Simulation summary

AlHg3La (I4mm), +1% biaxial strain in the (001) plane, other dimensions held by SevenNet-l3i5 (machine-learned potential) -> lowest optical phonon at the zone centre (negative if imaginary) 10.06 cm⁻¹
CaIn2Te4 (I-4) by DFT-PBEsol -> lowest optical phonon at the zone centre (negative if imaginary) 47.35 cm⁻¹, mean electronic relative permittivity 9.227, long-wavelength refractive index (mean over directions) 3.038
BeTe4Zn3 (P-4m2) by DFT-PBEsol -> lowest optical phonon at the zone centre (negative if imaginary) 48.36 cm⁻¹, mean electronic relative permittivity 8.625, long-wavelength refractive index (mean over directions) 2.937
BGa3P3Sb (P3m1) by DFT-PBEsol -> lowest optical phonon at the zone centre (negative if imaginary) 42.69 cm⁻¹
LiHf2N3 (P-3m1) by DFT-PBEsol -> lowest optical phonon at the zone centre (negative if imaginary) 74.13 cm⁻¹, mean electronic relative permittivity 8.025, long-wavelength refractive index (mean over directions) 2.833, birefringence (extraordinary less ordinary index) -0.631
Hf4TiS6Se4 (P3m1), +0.5% uniaxial strain along [1-100] by rVV10 -> lowest optical phonon at the zone centre (negative if imaginary) -38.35 cm⁻¹
OSe4Sr5 (I4/mmm), at 1 GPa by hybrid DFT (HSE06) -> lowest optical phonon at the zone centre (negative if imaginary) -136.3 cm⁻¹
Mg2O3Zn (Cc) by DFT-PBEsol -> lowest optical phonon at the zone centre (negative if imaginary) 113.5 cm⁻¹, mean electronic relative permittivity 3.544, long-wavelength refractive index (mean over directions) 1.883